DFT results

compound; case; theory; remark; result
elementary step Ru(CH₂CHCH₂)(CH₂CHCH)* + * → Ru(CH₂CHCH₂)* + CH₂CHCH* on Ru(0001); -; harmonic transition-state theory on RPBE//rev-vdW-DF2; -; "log10 of the rate constant of the forward reaction in s⁻¹ at 200 °C 11.7; log10 of the rate constant of the forward reaction in s⁻¹ at 300 °C 12.1; log10 of the rate constant of the forward reaction in s⁻¹ at 400 °C 12.4; log10 of the reverse rate constant in s⁻¹ at 300 °C, per site at unit coverages 8.9"
decomposition of surface-bound COOH to surface-bound CO₂ and hydrogen adatom on Mo(321); -; harmonic transition-state theory on rev-vdW-DF2; this method missed its lab check on barriers; "log10 of the rate constant of the forward reaction in s⁻¹ at 200 °C 8.4; log10 of the rate constant of the forward reaction in s⁻¹ at 300 °C 9.1; log10 of the rate constant of the forward reaction in s⁻¹ at 400 °C 9.6; log10 of the reverse rate constant in s⁻¹ at 300 °C, per site at unit coverages -2.5"
decomposition of surface-bound SiSiSi to surface-bound Si₂ and silicon adatom on Ir(211); -; harmonic transition-state theory on optB88-vdW//rev-vdW-DF2; "the same calculation in rev-vdW-DF2 missed its lab check on barriers; an adsorbate's atoms are at most weakly bonded to each other; the barrier may be too low, as DFT didn't follow the whole path"; "log10 of the rate constant of the forward reaction in s⁻¹ at 200 °C 8.4; log10 of the rate constant of the forward reaction in s⁻¹ at 300 °C 9.1; log10 of the rate constant of the forward reaction in s⁻¹ at 400 °C 9.7"
the reaction O2* → 2 O* on Rh(111) precovered with 6.0 O per nm²; 1.01 nm² cell; harmonic transition-state theory on optB88-vdW//rev-vdW-DF2; the same calculation in rev-vdW-DF2 missed its lab check on clean surfaces' barriers; "log10 of the rate constant of the forward reaction in s⁻¹ at 200 °C 9.0; log10 of the rate constant of the forward reaction in s⁻¹ at 300 °C 9.7; log10 of the rate constant of the forward reaction in s⁻¹ at 400 °C 10.2; log10 of the reverse rate constant in s⁻¹ at 300 °C, per site at unit coverages -6.9"